Calculated properties

When CuNi₂Co₃ (No. 123) is calculated with PBEsol, the density of states within about 0.2 eV of the Fermi level is 1.085 states/eV per atom, the spin polarisation near the Fermi level is -72.13 %, the shear modulus (Hill average) is 105.0 GPa, the Young's modulus (Hill average) is 272.0 GPa, the elastic constant C11 is 408.9 GPa and the elastic constant C12 is 99.03 GPa.
When Hg₅S₄Te (No. 119) is calculated with PET-OMAD-S (machine-learned potential), the bulk modulus is 53 GPa.
When SrGaAlS₄ (No. 125) is calculated with PBEsol, the bulk modulus is 39 GPa.
When TaIr₃ (No. 194) (lattice fixed to that of TaNi₃) is calculated with HSE06, the density of states within about 0.2 eV of the Fermi level is 0.220 states/eV per atom.